Compound; Space group; System; Functional; Remark; Result
Co at the Σ7(321)[-111] symmetric tilt GB in fcc Cu; -; substituting for Cu, 4.18 solute atoms per nm²; LDA + Landauer transport; "the same calculation in r2SCAN missed its lab check on pure metals' clean boundaries; the solute hardly binds there; the solute's site lies off the boundary plane; the functionals differ widely on the added resistance; what a magnetic solute adds depends strongly on the functional; may not be converged"; "change in specific resistance relative to the clean grain boundary 0.332 fΩ m²; RA 0.483 fΩ m²; average reflection probability R 35.7 %; Landauer conductance per unit area 0.7382 ×10¹⁵ S/m²"
conversion of surface-bound NH3 to surface-bound NH2 and one H adatom on Rh(211) with acac preadsorbed at an areal density of 1.7 nm⁻²; -; 1.78 nm² cell, acac: acetylacetonate; harmonic transition-state theory on RPBE//rev-vdW-DF2; -; "200 °C forward rate constant, log10(k/s⁻¹) 1.9; 300 °C forward rate constant, log10(k/s⁻¹) 3.9; 400 °C forward rate constant, log10(k/s⁻¹) 5.2; log₁₀(k_−1/s⁻¹), reverse step, per site with θ = 1 for each reacting adsorbate, T = 300 °C 2.2"
AlN:Zn,Ge (4.17 and 4.17 cat%, respectively), layered hexagonal structure with the layers fixed flat; -; stress-free, one quasi-random Al44Zn2Ge2N48 cell; r2SCAN+rVV10; -; "volume per cation 19.60 Å^3; c/a axial ratio 1.269"
amorphous GaZnO_x (Ga/Zn = 1/5); -; "O atom (bonded to 1 Ga and 2 Zn; 2.79 Å from the defect) at an O vacancy holding two H (charge +2; as one H on metal and a hydroxyl; the missing O was bonded to 1 Ga and 3 Zn; nearest metals Ga at 1.7 Å, Zn at 2.1 Å, Zn at 2.1 Å, Zn at 2.3 Å and Zn at 3.4 Å)"; LAK on r2SCAN geometries; "such values missed their lab check; a learned potential made the glass"; ¹⁷O quadrupole coupling constant (C_Q) 4.52 MHz
Si vacancy near the SiO2/4H-SiC interface on the polar faces (model 3); -; 5.8 Å into the 4H-SiC from interface 1, the Si face, (0001), of 4H-SiC against SiO2, at a site bonded to 4 C; DFT-HSE06; "one site in one model; this method missed its lab check"; "Franck–Condon level for -2 → -3 above the valence band top of 4H-SiC 3.29 eV; Franck-Condon relaxation energy in charge state -3 after the vertical transition from -2 0.38 eV; Franck–Condon level for -3 → -2 above the valence band top of 4H-SiC 2.54 eV; Franck-Condon relaxation energy in charge state -2 after the vertical transition from -3 0.36 eV; mass-weighted displacement ΔQ between charge states -2 and -3 1.0 amu^½ Å"
Mo3Al; No. 223; Cr3Si-type structure, in shear on (011) along [100], other stresses relaxed; RPBE; the same calculation in r2SCAN missed its lab check; ideal shear strength (ISS) taken as the first peak in true stress 21.9 GPa
Ge(100)-(2×1) with every dimer capped by one SH and one H, the SH groups aligned on one side of the row; -; "In atom (in C2H6In; bonded to 2 C, and to 2 S of the surface) of the adsorbed product of the step S-H* + InMe3 → S-InMe2* + CH4, coverage 0.78 per nm²"; PBEsol ΔSCF on r2SCAN+rVV10 geometries; "its lab check passed, but had no case like this; its calibration, in a metal, may not carry over; the product may have lower forms"; binding energy Eb of the indium 3d5/2 level with respect to the vacuum level of the surface without adsorbates (calibrated to one measured line) 449.24 eV
amorphous 2:1:2 indium-gallium-zinc oxide; -; "O atom (bonded to 2 In and 2 Zn; 2.63 Å from the defect) at an O vacancy with one H 2.3 Å away (charge -1; as H on metal; the missing O was bonded to 2 In and 1 Zn; the metals nearest to the vacant site are In at 1.6 Å, In at 1.8 Å, Zn at 2.3 Å, Zn at 2.8 Å and Zn at 3.3 Å)"; HSE06 on r2SCAN geometries; "such values missed their lab check; a learned potential made the glass; metals trap two of the electrons, and in HSE06 such forms are almost never as stable as charge +1"; ¹⁷O quadrupole coupling constant (C_Q) 1.55 MHz